DFT results

Q: What does r2SCAN meta-GGA give for interstitial Be at the As core of the 30° Shockley partial in BAs (F-43m) (Burgers vector 1/6⟨112⟩, line along ⟨110⟩, glide plane (111), core structure: glide set, with its core atoms paired along the line, one defect per 13.5 Å of line) (remark: not checked against measurements)?
A: The transition level above the bulk valence band (+2/+1, in the bulk) is 0.86 eV and the transition level above the bulk valence band (+1/0, in the bulk) is 1.22 eV.

Task: estimate the r2SCAN meta-GGA result for Hf interstitial at the 30° Shockley partial dislocation in Si (Fd$\bar{3}$m) (Burgers vector 1/6⟨112⟩, line along ⟨110⟩, glide plane (111), core structure: glide set, with its core atoms paired along the line, one defect per 15.4 Å of line) (remark: not checked against measurements).
Answer: transition level above the bulk valence band (+1/0, at the core) 0.44 eV, transition level above the bulk valence band (+1/0, in the bulk) 0.63 eV and transition level above the bulk valence band (0/-1, in the bulk) 0.72 eV